[r2SCAN] Pd2AuIn in P4/mmm, tetragonal: elastic modulus C13 = 131.1 GPa, elastic modulus C33 = 206.0 GPa, elastic modulus C44 = 75.73 GPa, Poisson's ratio (Voigt–Reuss–Hill average) = 0.337, polycrystalline longitudinal elastic wave velocity vl = 4.200 km s⁻¹, vt (polycrystal) = 2.082 km s⁻¹
[LDA] PdMgSn in F-43m, cubic: ΔHf = -0.54 eV per atom
[OFR2] Sr2Al3Zn in R-3m, rhombohedral (remark: doubtful: it includes the strain energy of another functional's geometry): ΔHf = -0.26 eV per atom
[r2SCAN] Y2GeSi2 in Immm, orthorhombic: average DOS within approximately ±0.2 eV of the Fermi level = 0.275 states/eV per atom, Drude ħω_p (rms average over x, y and z) = 3.805 eV, product of resistivity and electron mean free path, averaged over directions = 25.03 10⁻¹⁶ Ω m²
[HISS] Y2PtAu in P4/mmm, tetragonal: lowest q = 0 optical phonon frequency ν_opt (minus sign if imaginary) = 61.86 cm-1
[r2SCAN] BiPTe2I2 in Pm, monoclinic (remark: doubtful): relative permittivity εr (electronic contribution, averaged over directions) = 11.62, direction-averaged n(0) = 3.408
[PBEsol] TiNi4Pt in F-43m, cubic: bulk elastic modulus = 236 GPa
[rVV10] ZrTiTe6 in Pm, monoclinic: average DOS within approximately ±0.2 eV of the Fermi level = 0.330 states/eV per atom